First-principles data

At the SevenNet-0 (machine-learned potential) level, the neutral point defect V_As in ZrCuSiAs (space group P4/nmm, No. 129) (32-atom cell, from the pure elements) shows a formation energy of 1.94 eV. At the DFT (PBE) level, the neutral point defect V_Zn in MgCdZnO3 (space group P3m1, No. 156) (24-atom cell, from the pure elements) shows a formation energy of 5.24 eV. According to TPSS, the neutral point defect Si_Ge in Si4GeC3 (space group P-43m, No. 215) (32-atom cell, from the pure elements) (remark: doubtful: it includes the strain energy of another functional's geometry) has a formation energy of -0.35 eV. According to SevenNet-0 (machine-learned potential), the neutral point defect V_Mn (4-fold site) in Mn2CoCuSb2 (space group R3m, No. 160) (24-atom cell, from the pure elements) has a formation energy of -0.04 eV. At the DFT (PBE) level, the neutral point defect V_Si (site 2 of 2) in Ge3Si2C3 (space group P3m1, No. 156) (32-atom cell, from the pure elements) shows a formation energy of -0.09 eV. According to PET-OMAD-S (machine-learned potential), the neutral point defect V_C (next to 4 Si) in WSiC2 (space group P3m1, No. 156) (under -0.5% of biaxial strain in the (0001) plane (on the ordered crystal's own axes), 32-atom cell, from the pure elements) has a formation energy of 1.76 eV. According to MACE-MPA-0 (machine-learned potential), a neutral Ta vacancy in TaRu3 (space group Pm-3m) (32-atom cell, Ta-rich) has a formation energy of 4.36 eV. According to PET-OMat-S (machine-learned potential), a neutral Te vacancy (4-fold site) in AgCrTe2 (space group R3m) (28-atom cell, from the pure elements) has a formation energy of 2.44 eV. According to DFT (r2SCAN), a neutral As-on-P antisite in Al4AsSb2P (space group Pm) (32-atom cell, from the pure elements) has a formation energy of 0.02 eV. At the PET-OMat-S (machine-learned potential) level, a neutral Hf vacancy in CaMg4Hf (space group P-6m2) (36-atom cell, from the pure elements) shows a formation energy of 0.36 eV. According to BLYP, a neutral Ge-on-C antisite (next to 4 Si) in GeSiC2 (space group P3m1) (32-atom cell, from the pure elements) (remark: doubtful: it includes the strain energy of another functional's geometry) has a formation energy of 5.89 eV. According to DFT-LDA, the neutral point defect V_O (next to 4 Mg and 2 Zn) in ordered Mg0.75Zn0.25O (space group Pm-3m, No. 221) (32-atom cell, from the pure elements) (remark: doubtful: it includes the strain energy of another functional's geometry) has a formation energy of 6.54 eV. At the MACE-MPA-0 (machine-learned potential) level, the neutral point defect As_Sb (site 1 of 2) in Ga3AsSb2 (space group P3m1, No. 156) (under +3% of biaxial strain in the (0001) plane ({111} on the underlying cubic axes), 24-atom cell, from the pure elements) shows a formation energy of -0.28 eV. At the DFT (PBE) level, the neutral point defect Hf_Mo in ordered Hf0.5Zr0.5Mo2 (space group F-43m, No. 216) (24-atom cell, from the pure elements) shows a formation energy of 0.60 eV. At the DFT (r2SCAN) level, the neutral point defect Sn_Ge (site 2 of 4) in SnGe4SeTe4 (space group Cm, No. 8) (30-atom cell, from the pure elements) (remark: doubtful: it includes the strain energy of another functional's geometry) shows a formation energy of -0.31 eV. According to PW91, the neutral point defect Zr_Ti in ZrTiNbN3 (space group Imm2, No. 44) (30-atom cell, from the pure elements) (remark: doubtful: it includes the strain energy of another functional's geometry) has a formation energy of 0.35 eV. At the DFT (PBE) level, the neutral point defect V_In (site 2 of 5) in In5GaN6 (space group P3m1, No. 156) (36-atom cell, from the pure elements) shows a formation energy of 5.99 eV. According to PET-OMat-S (machine-learned potential), a neutral Si vacancy in HfTaSi2 (space group R-3m) (28-atom cell, from the pure elements) has a formation energy of 1.87 eV. According to DFT (PBEsol), the neutral point defect V_Se in PbMgSeTe (space group R3m, No. 160) (28-atom cell, from the pure elements) has a formation energy of 2.67 eV. At the PBE+D3 level, a neutral Si vacancy (next to 2 C) in CSi3 (space group P-4m2) (32-atom cell, Si-rich) (remark: doubtful: it includes the strain energy of another functional's geometry) shows a formation energy of 0.77 eV. According to DFT (PBE), the neutral point defect O_i in ZrWCS (space group P-6m2, No. 187) (32-atom cell, from the pure elements) (remark: doubtful: it includes the strain energy of another functional's geometry) has a formation energy of -0.36 eV. According to WC, the neutral point defect V_Al (site 1 of 2) in Al2TaNbN4O2 (space group P1, No. 1) (30-atom cell, from the pure elements) (remark: doubtful: it includes the strain energy of another functional's geometry) has a formation energy of 10.32 eV. At the DFT (PBE) level, the neutral point defect V_Li in LiSr4Mg (space group I422, No. 97) (24-atom cell, from the pure elements) (remark: doubtful: it includes the strain energy of another functional's geometry) shows a formation energy of 0.80 eV. According to DFT (PBEsol), a neutral Se vacancy in CdHgSeTe (space group Pmm2) (32-atom cell, from the pure elements) has a formation energy of 2.14 eV.